Computed values

amorphous Hf80Y13Al7 oxide by DFT-r2SCAN (remark: a learned potential made the glass) -> static relative permittivity ε$_{r}$ 19.4
non-crystalline Al$_{2}$O$_{3}$-Lu$_{2}$O$_{3}$-SiO$_{2}$ (25.7 mol% Lu$_{2}$O$_{3}$ and 23 mol% SiO$_{2}$, balance Al$_{2}$O$_{3}$) by DFT-r2SCAN (remark: a learned potential made the glass) -> static relative permittivity ε$_{r}$ 9.08
non-crystalline Si$_{0.68}$Al$_{0.32}$O$_{1.23}$N$_{0.41}$ by r2SCAN+rVV10 (remark: a learned potential made the glass) -> ρ 2.695 g cm⁻³, elastic modulus 122 GPa, cation coordination number (mean) 4.07, mean bond length 1.715 angstrom, energy of formation from the elements -2.47 eV atom⁻¹
amorphous Zr93Lu7 oxide by r2SCAN+rVV10 (remark: a learned potential made the glass) -> ρ 5.843 g cm⁻³, elastic modulus 133 GPa, cation coordination number (mean) 6.59, mean bond length 2.145 angstrom, energy of formation from the elements -3.67 eV atom⁻¹
non-crystalline In$_{2}$O$_{3}$-SnO$_{2}$-Ga$_{2}$O$_{3}$-ZnO (26 mol% ZnO, 21.2 mol% In$_{2}$O$_{3}$ and 15.8 mol% Ga$_{2}$O$_{3}$, balance SnO$_{2}$) by DFT-r2SCAN (remark: a learned potential made the glass) -> static relative permittivity ε$_{r}$ 15.3
non-crystalline ZrO$_{2}$-GeO$_{2}$-PbO (25 mol% GeO$_{2}$ and 9 mol% PbO, balance ZrO$_{2}$) by r2SCAN+rVV10 (remark: a learned potential made the glass) -> ρ 5.481 g cm⁻³, elastic modulus 105 GPa, cation coordination number (mean) 5.95, mean bond length 2.113 angstrom, energy of formation from the elements -3.02 eV atom⁻¹
non-crystalline Hf$_{0.43}$Zr$_{0.35}$Al$_{0.22}$O$_{1.72}$N$_{0.11}$ by r2SCAN+rVV10 (remark: a learned potential made the glass) -> ρ 6.847 g cm⁻³, elastic modulus 145 GPa, cation coordination number (mean) 5.99, mean bond length 2.070 angstrom, energy of formation from the elements -3.45 eV atom⁻¹
non-crystalline Zn$_{0.76}$Sn$_{0.24}$O$_{1.24}$ by r2SCAN with HSE06's shift (remark: a learned potential made the glass) -> n at 633 nm 2.093
non-crystalline HfO$_{2}$-ZrO$_{2}$-Sc$_{2}$O$_{3}$-Y$_{2}$O$_{3}$ (17.9 mol% ZrO$_{2}$, 7.8 mol% Sc$_{2}$O$_{3}$ and 3.9 mol% Y$_{2}$O$_{3}$, balance HfO$_{2}$) by r2SCAN+rVV10 (remark: a learned potential made the glass) -> ρ 7.893 g cm⁻³, elastic modulus 148 GPa, cation coordination number (mean) 6.44, mean bond length 2.132 angstrom, energy of formation from the elements -3.74 eV atom⁻¹
non-crystalline Se$_{76}$As$_{24}$ by DFT-HSE06 (remark: a learned potential made the glass) -> calculated E$_{g}$ excluding tail states 2.17 eV
non-crystalline SiO$_{2}$-Al$_{2}$O$_{3}$ (27.4 mol% Al$_{2}$O$_{3}$, balance SiO$_{2}$) by a learned potential -> ρ 2.408 g cm⁻³, total atom concentration 71.91 atoms/nm³, mean coordination number (CN) of cations 4.094
amorphous In54Ga25Sn21 oxide by r2SCAN+rVV10 (remark: a learned potential made the glass) -> ρ 6.485 g cm⁻³, elastic modulus 121 GPa, cation coordination number (mean) 5.51, mean bond length 2.086 angstrom, energy of formation from the elements -1.83 eV atom⁻¹